Bi2Ti2O7 (space group Fd-3m) was studied in HSE06, where its theoretical least direct gap equals 3.92 eV, its theoretical band gap with spin-orbit coupling equals 3.39 eV, its density equals 7.63 g/cm³ and its energy above competing phases equals 60 meV/atom. Experimentally, it has a band gap of 3.0 eV and a band gap of 2.8 eV (pyrochlore, approximate).
Within r2SCANh, BeMo3O7 (space group No. 173) is found to have a theoretical least direct gap of 1.79 eV and a density of 6.11 g/cm³.
LiCrTe2 (space group No. 187) was studied in r2SCAN, where its theoretical least direct gap equals 0.45 eV.
Within r2SCAN+rVV10, Cs2Cd2Te3 (space group No. 19) is found to have a theoretical least direct gap of 1.16 eV.